We ran DFT (PBE) on V₃C₂F (#115) (using the Ti₃C₂F cell parameters) and found that its ⟨dNN⟩ is 2.173 angstrom and its average distance from the V site to the atoms in its nearest-neighbour shell is 2.214 angstrom.
When cubic rubidium cadmium trifluoride (using the CsCdF₃ cell parameters) is calculated with DFT (PBEsol), the ⟨dNN⟩ is 2.421 angstrom and the avg. NN distance at the Rb site (12 neighbors) is 3.162 angstrom.
We ran DFT (PBE) on copper scandium oxide (#194) (using the CuGaO₂ cell parameters) and found that its ⟨dNN⟩ is 1.871 angstrom and its avg. NN distance at the Sc site (6 neighbors) is 2.052 angstrom.
When Nb₂AlC MAX phase ((112̄0) biaxial strain, ε∥ = +1.6%, ε⊥ = 0) is calculated with DFT (PBEsol), the ⟨dNN⟩ is 2.359 angstrom, the shortest C–X distance (X in the first shell) is 2.177 angstrom and the distance from carbon to the furthest atom in its first coordination sphere is 2.190 angstrom.
We ran DFT (PBE) on TiPdSi₂ (#26) ((010) biaxial strain, ε∥ = +2%, ε⊥ = 0) and found that its ⟨dNN⟩ is 2.503 angstrom, its shortest Si–X distance (X in the first shell) is 2.415 angstrom and its distance from silicon to the furthest atom in its first coordination sphere is 2.946 angstrom.
We ran DFT (PBEsol) on Ga2NAs (P3m1) (on the lattice of Ga2NP) and found that its ⟨dNN⟩ is 2.078 angstrom and its avg. NN distance at the As site (4 neighbors) is 2.309 angstrom.
When Sc2LaAlO6 (R3) (on the lattice of Sc2InAlO6) is calculated with DFT (r2SCAN), the ⟨dNN⟩ is 1.970 angstrom and the avg. NN distance at the La site (6 neighbors) is 2.493 angstrom.
When In2GaAl2P5 (R3m) (+3.6% uniaxial strain along [1-100], other dimensions held) is calculated with DFT (r2SCAN), the ⟨dNN⟩ is 2.415 angstrom, the shortest Al–X distance (X in the first shell) is 2.370 angstrom and the distance from aluminum to the furthest atom in its first coordination sphere is 2.477 angstrom.
When Mg₂STe (#187) (using the Fe₂STe cell parameters) is calculated with DFT (PBE), the ⟨dNN⟩ is 2.537 angstrom and the avg. NN distance at the Mg site (7 neighbors) is 2.559 angstrom.
We ran DFT (PBEsol) on Ti₂NbTa₂C₅ (#160) (uniaxial strain ∥ [11̄00]: -3%, transverse dimensions constant) and found that its ⟨dNN⟩ is 2.145 angstrom, its shortest C–X distance (X in the first shell) is 2.115 angstrom and its distance from carbon to the furthest atom in its first coordination sphere is 2.207 angstrom.
When anatase titania (+3% shear, axes [110] and [001]) is calculated with DFT (PBEsol), the ⟨dNN⟩ is 1.928 angstrom, the shortest O–X distance (X in the first shell) is 1.928 angstrom and the distance from oxygen to the furthest atom in its first coordination sphere is 1.985 angstrom.
We ran DFT (PBE) on Al₃AsSb₂ (#156) (using the Ga₃AsSb₂ cell parameters) and found that its ⟨dNN⟩ is 2.588 angstrom and its avg. NN distance at the Al site (4 neighbors) is 2.629 angstrom.
We ran DFT (PBEsol) on Pt₂AgCu₅ (#65) ((010) biaxial strain, ε∥ = +1.5%, ε⊥ = 0) and found that its ⟨dNN⟩ is 2.607 angstrom, its shortest Ag–X distance (X in the first shell) is 2.639 angstrom and its distance from silver to the furthest atom in its first coordination sphere is 2.770 angstrom.
We ran DFT (PBEsol) on a sheet of molybdenum(IV) selenide (using the NbSe₂ cell parameters) and found that its ⟨dNN⟩ is 2.548 angstrom, its thickness t measured between outermost atomic centres is 3.222 angstrom and its avg. NN distance at the Mo site (6 neighbors) is 2.548 angstrom.
When HfVTi2O8 (Cmmm) (+1.6% uniaxial strain along [100], other dimensions held) is calculated with DFT (PBEsol), the ⟨dNN⟩ is 1.946 angstrom, the shortest O–X distance (X in the first shell) is 1.913 angstrom and the distance from oxygen to the furthest atom in its first coordination sphere is 2.072 angstrom.
When MgNi₂O₃ (#164) ((0001) biaxial strain, ε∥ = -3%, ε⊥ = 0) is calculated with DFT (PBEsol), the ⟨dNN⟩ is 2.040 angstrom, the shortest Mg–X distance (X in the first shell) is 2.034 angstrom and the distance from magnesium to the furthest atom in its first coordination sphere is 2.034 angstrom.
We ran DFT (PBEsol) on Zr₂Ti₂CoPt (#12) ((100) biaxial strain, ε∥ = +2%, ε⊥ = 0) and found that its ⟨dNN⟩ is 2.691 angstrom, its shortest Co–X distance (X in the first shell) is 2.567 angstrom and its distance from cobalt to the furthest atom in its first coordination sphere is 2.689 angstrom.
We ran DFT (PBEsol) on NaGa₄ (#139) ((001) biaxial strain, ε∥ = -3.6%, ε⊥ = 0) and found that its ⟨dNN⟩ is 2.633 angstrom and its shortest Na–X distance (X in the first shell) is 3.115 angstrom.
We ran DFT (PBE) on a sheet of Ga₂SeS (+2% uniaxial strain along the shortest lattice vector, other dimensions fixed) and found that its ⟨dNN⟩ is 2.439 angstrom, its thickness t measured between outermost atomic centres is 4.715 angstrom, its shortest Se–X distance (X in the first shell) is 2.480 angstrom and its distance from selenium to the furthest atom in its first coordination sphere is 2.490 angstrom.
When GaAlO₃ (#8) (uniaxial strain ∥ [001]: +1.6%, transverse dimensions constant) is calculated with DFT (PBEsol), the ⟨dNN⟩ is 1.835 angstrom, the shortest Ga–X distance (X in the first shell) is 1.827 angstrom and the distance from gallium to the furthest atom in its first coordination sphere is 2.057 angstrom.
We ran DFT (PBE) on PdNiGeSi (#26) ((001) biaxial strain, ε∥ = +2%, ε⊥ = 0) and found that its ⟨dNN⟩ is 2.397 angstrom, its shortest Ni–X distance (X in the first shell) is 2.379 angstrom and its distance from nickel to the furthest atom in its first coordination sphere is 2.494 angstrom.
We ran rev-vdW-DF2 on nickel ditelluride (#164) (using the PtTe₂ cell parameters) and found that its ⟨dNN⟩ is 2.667 angstrom and its avg. NN distance at the Ni site (6 neighbors) is 2.667 angstrom.
We ran DFT (PBEsol) on a sheet of GaSBr (strained +1% along both in-plane axes) and found that its ⟨dNN⟩ is 2.447 angstrom, its thickness t measured between outermost atomic centres is 5.511 angstrom, its shortest Ga–X distance (X in the first shell) is 2.395 angstrom and its distance from gallium to the furthest atom in its first coordination sphere is 2.551 angstrom.
When Pt3NiGeSi3 (Pm) (+2% uniaxial strain along [100], other dimensions held) is calculated with DFT (PBEsol), the ⟨dNN⟩ is 2.390 angstrom, the shortest Ge–X distance (X in the first shell) is 2.395 angstrom and the distance from germanium to the furthest atom in its first coordination sphere is 2.817 angstrom.
We ran DFT (PBE) on Mn₂AlSb (#4) (uniaxial strain ∥ [001]: +2%, transverse dimensions constant) and found that its ⟨dNN⟩ is 2.555 angstrom, its shortest Al–X distance (X in the first shell) is 2.534 angstrom and its distance from aluminum to the furthest atom in its first coordination sphere is 3.153 angstrom.
When Ce2SnPbO6 (R3) (+3% biaxial strain in the (0001) plane, other dimensions held) is calculated with DFT (PBEsol), the ⟨dNN⟩ is 2.218 angstrom, the shortest O–X distance (X in the first shell) is 2.193 angstrom and the distance from oxygen to the furthest atom in its first coordination sphere is 2.349 angstrom.
We ran DFT (LDA) on a sheet of vanadium(IV) oxide and found that its ⟨dNN⟩ is 1.905 angstrom, its thickness t measured between outermost atomic centres is 1.976 angstrom, its a-axis lattice constant is 2.821 angstrom and its avg. NN distance at the O site (3 neighbors) is 1.905 angstrom.
We ran DFT (r2SCAN) on BaPbPBr (#25) (using the BaPbPI cell parameters) and found that its ⟨dNN⟩ is 2.919 angstrom and its avg. NN distance at the Br site (4 neighbors) is 3.485 angstrom.
We ran DFT (PBEsol) on cadmium indium oxide (#227) (using the ZnIn₂O₄ cell parameters) and found that its ⟨dNN⟩ is 2.117 angstrom and its avg. NN distance at the Cd site (4 neighbors) is 2.111 angstrom.
We ran DFT (PBEsol) on MoGeC2 (P3m1) (+4.5% uniaxial strain along [0001], other dimensions held) and found that its ⟨dNN⟩ is 2.011 angstrom, its shortest Mo–X distance (X in the first shell) is 2.034 angstrom and its distance from molybdenum to the furthest atom in its first coordination sphere is 2.132 angstrom.
We ran DFT (PBE) on Pt₃Cd₄ (#12) ((001) biaxial strain, ε∥ = -1.5%, ε⊥ = 0) and found that its ⟨dNN⟩ is 2.724 angstrom, its shortest Pt–X distance (X in the first shell) is 2.699 angstrom and its distance from platinum to the furthest atom in its first coordination sphere is 2.859 angstrom.
We ran DFT (PBEsol) on 15R-zinc(II) sulfide (#160) (+1.12% shear, axes [11̄00] and [0001]) and found that its ⟨dNN⟩ is 2.319 angstrom, its shortest S–X distance (X in the first shell) is 2.317 angstrom and its distance from sulfur to the furthest atom in its first coordination sphere is 2.325 angstrom.